We ran r2SCAN on a molybdenum atom occupying a tungsten lattice site (MoW) (site 4 of 4) in NbW₄AlN₆ (space group P3m1, no. 156) (6.25% Mo) (remark: doubtful: the cells may differ in a second way, such as a distortion that only some of them made, so their differences needn't come from the stated change) and found that its lattice parameter a is 2.984 Å, its lattice constant c is 18.26 Å, its average distance from the dopant site to its 4 nearest neighbors is 2.041 Å and its relative change in mean atomic volume is 0.123 %.
When a lead atom occupying a gallium lattice site (PbGa) in HfZn₃Ga₃ (space group R3̄m, no. 166) (1 in 12) is calculated with r²SCAN+SOC, the DOS near E_F (about ±0.4 eV) is 0.241 states/eV per atom.
We ran HISS on La₃Pd (space group Pnma, no. 62) and found that its calculated band-gap energy is 0.00 eV.
When a tin atom occupying a sulfur lattice site (SnS) (site 1 of 3) in wurtz-stannite Cu₂HgSiS₄ (1 in 16) is calculated with HSE06, the energy of substitution is 2.68 eV.